{"compound": "Fe6NO", "space_group": "R-3", "method": "PBEsol", "average DOS within approximately ±0.2 eV of the Fermi level [states/eV per atom]": 0.968, "spin polarization P close to the Fermi level [%]": -33.13, "G_Hill [GPa]": 88.18, "Young's modulus E in the Hill approximation [GPa]": 227.4, "elastic stiffness coefficient c11 [GPa]": 300.4, "elastic stiffness coefficient c12 [GPa]": 131.0}
{"compound": "W₃S₂Se₂Te₂", "space_group": "P3m1", "system": "at 1.5 GPa", "method": "rev-vdW-DF2", "electron band mass [m_0]": 0.56}
{"compound": "Cd₃Be₂Se₅", "space_group": "Imm2", "method": "mBEEF", "remark": "doubtful: it includes the strain energy of another functional's geometry", "formation energy [eV per atom]": -0.7}
{"compound": "SnSeO", "space_group": "P3₁", "system": "+1% biaxial strain in the (0001) plane, other dimensions held", "method": "HSE06", "calculated band gap [eV]": 2.0}